[r2SCAN+U] orthorhombic FeCu3Sr2O5 (Cmcm, orthorhombic): ΔEf = -1.60 eV atom⁻¹